DFT results

We ran DFT-r2SCAN on CaAgZn2 (space group R3m) and found that its basal-plane ρλ is 8.959 10⁻¹⁶ Ω m² and its ρλ along the c-axis is 18.27 10⁻¹⁶ Ω m².